Calculated properties

[ωB97M-V//ωB97X-D3(BJ)] gaseous RhO(OH)2⁻, singlet, anion of: dihydroxooxorhodium (remark: a ground state's spin is unsure): S–T gap E_triplet − E_singlet (without ZPVE) = 0.02 eV
[rev-vdW-DF2] Ti(C2H5)CpCl2 adsorbed on Al-terminated Al3Ti(110) (remark: a bond is so stretched that an adsorbate may be little more than its pieces): net charge of the adsorbed species by Bader analysis = -1.85 e, ΔΦ upon adsorption (1 adsorbate per 1.87 nm²) = -0.19 eV, upper end of the adsorbate's harmonic vibrational spectrum = 3135 cm^-1
[r2SCAN with semicore states] amorphous InGaZnO4 quenched at 3 K/ps, O atom (bonded to 2 In and 2 Ga at 1.91 to 2.23 Å), quenched structure 1, no defects (remark: such values missed their lab check; a learned potential made the glass): NQCC C_Q for ¹⁷O = -2.02 MHz
[PBEsol on HSE06 geometries] Si4O5N2/Si(001) stack, interstitial H (charge +1; 1.7 Å into the amorphous Si4O5N2 from the interface; nearest its centre are H at 0.0 Å, N at 1.0 Å and O at 2.0 Å) in a stack (remark: atoms' shifts narrowly missed their lab check; one small model of the interface): initial-state Si 2p binding energy shift due to the defect, for a single atom 3.3 Å from the defect centre = 0.64 eV
[LC-ωPBE-D3(BJ)/SMD//B3LYP-D4] rupture of the silicon–oxygen bond of the low-k organosilicate model compound Si(CH3)(OH)2-OSi(OH)3 by the HF2⁻ anion in an aqueous medium, explicit solvation by 3 further H2O, 1 mol dm⁻³ etchant, by an associative mechanism (remark: this method missed its lab check): Gibbs free energy barrier at 25 °C (largest rise from the reactants or any preceding minimum) = 54.0 kJ/mol, log10 of the Eyring rate constant per bond (s⁻¹) at 25 °C and 1 M etchant = 3.3
[HSE06 on r2SCAN geometries] amorphous 1:3:2 indium-gallium-zinc oxide, O atom (bonded to 2 In and 1 Ga; 2.75 Å from the defect) at an O vacancy holding one H (charge -1; as H on metal; the missing O was bonded to 2 In and 1 Ga; nearest metals In at 1.4 Å, In at 1.8 Å, Ga at 2.3 Å, Zn at 3.4 Å and Zn at 3.4 Å) (remark: such values missed their lab check; a learned potential made the glass; metals trap two of the electrons, and in HSE06 such forms are almost never as stable as charge +1): NQCC C_Q for ¹⁷O = 3.68 MHz
[r2SCAN+rVV10] polar orthorhombic (Pca21) HfO2, clamped to the polar phase's (111) plane at -2% biaxial strain, in its own lowest orientation (remark: not checked against measurements): pseudocubic short-axis length = 4.982 Å, intermediate-length cell edge in the pseudocubic setting = 5.011 Å, longest pseudocubic lattice parameter = 5.183 Å
[ωB97M-V//PBE0-D3(BJ)] the gas-phase reaction SnH3(nPr) → SnH2 + C3H8 (remark: not checked against measurements): Δ‡H at 298 K (one step) = 232.4 kJ/mol, Δ‡G (one step, 298 K, 1 bar) = 231 kJ/mol, Δ‡G (one step, 500 K, 1 bar) = 230 kJ/mol, Δ‡G (one step, 700 K, 1 bar) = 229 kJ/mol
[DFT-PBEsol] Ta in Im-3m, randomly placed interstitial H atoms, 6.0 per 100 lattice sites: density = 17.0 g/cm³, (V − V_perfect)/V_perfect at equal number of lattice sites (uncertainty ≥ 0.5 pp) = 1.0 %
[ωB97M-V//ωB97X-D3(BJ)] gaseous CrBr4⁺, doublet, cation of: chromium tetrabromide (remark: a ground state's spin is unsure): quartet-state electronic energy with respect to the doublet state = 0.04 eV
[rev-vdW-DF2 on r2SCAN+rVV10 geometries] amorphous SiC:H with a hydrogen content of 42 at.% (simulation cell Si40C44H60), one Ne atom, energetically preferred site in one glass model, centered 2.41 Å from the nearest atom of the unperturbed network, closest approach Ne–H at 2.45 Å (remark: not checked against measurements; the glass is a bond-switching model): solution energy E_sol (gas-phase reference, negative = bound) = -0.08 eV
[DFT-r2SCAN] F-43m GaAs host with tin incorporated at 1.56% of the gallium lattice positions (3.4×10²⁰ cm⁻³), periodically doped with neutral impurities, r2SCAN cell parameters from before doping, excluding SOC (remark: the same calculation in HSE06 missed its lab check; the sampled k-points may miss some valleys): conduction-electron optical mass m_opt = 0.182 m_0, unscreened plasma energy ħω_p = 1.61 eV
[PBE0-D3(BJ)/SMD//B3LYP-D4] the aqueous cleavage of the Si-Si bond of SiHF-Si on an edge of a ten-atom cage cut from silicon and capped with H, as on a (100) face (a cluster model of silicon) by HF, 3 further explicit waters, etchant at 1 mol/L, associative path (remark: this method missed its lab check; B3LYP-D4 and ωB97M-V disagree, so the saddle may be misplaced): Gibbs free energy barrier at 25 °C (largest rise from the reactants or any preceding minimum) = 76.7 kJ/mol, log10 of the Eyring rate constant per bond (s⁻¹) at 25 °C and 1 M etchant = -0.6
[LAK on r2SCAN geometries] amorphous Ga-Zn oxide (Ga:Zn = 1:2), metal with the most spin at an O vacancy (charge +1) (remark: not checked against measurements; a learned potential made the glass; the isotropic part lacks core polarization; such forms are almost never the stable ones; some sites may ionize in a larger cell): isotropic ⁶⁹Ga hyperfine coupling (mean over 18 sites where that is Ga) = 1763 MHz, isotropic ⁶⁹Ga hyperfine coupling (lowest of 18 sites where that is Ga) = 842 MHz, isotropic ⁶⁹Ga hyperfine coupling (highest of 18 sites where that is Ga) = 3832 MHz, scatter (1σ) of the isotropic ⁶⁹Ga hyperfine coupling (over 18 sites where that is Ga) = 694 MHz, isotropic ⁶⁹Ga hyperfine coupling (mean over the 13 sites where it's bonded to 3 O) = 1731 MHz, isotropic ⁶⁹Ga hyperfine coupling (mean over the 5 sites where it's bonded to 4 O) = 1847 MHz
[scalar-relativistic PBE0] two-atom system of uncharged K and Cd in free space, lowest-energy electronic solution found, classical scattering integral over the repulsive part of the pair potential, energy as E_CM (remark: not checked against measurements): momentum-transfer cross section at 100 eV = 4.32 Å², momentum-transfer cross section at 300 eV = 2.55 Å², momentum-transfer cross section at 1000 eV = 1.36 Å², momentum-transfer cross section at 3000 eV = 0.675 Å²
[r2SCAN + transition-state theory with r2SCAN vibrations] RuSi in Pm-3m, Ru-rich by 0.2 at.% (remark: this method missed its lab check on diffusion in compounds; a lower path may exist): Arrhenius activation energy of the mass-transport diffusion coefficient of complete formula units (not a tracer coefficient) at 300 °C = 3.82 eV, log10 D of whole formula units (D in cm²/s, net transport, not tracer) at 100 °C = -50.3, log10 D of whole formula units (D in cm²/s, net transport, not tracer) at 300 °C = -32.3, log10 D of whole formula units (D in cm²/s, net transport, not tracer) at 400 °C = -27.3, pre-exponential term in the Arrhenius fit of the net-transport diffusivity of entire formula units (not a tracer diffusivity) = 20 cm²/s, activation volume for net-transport (non-tracer) diffusion of whole formula units = 1.31 atomic volumes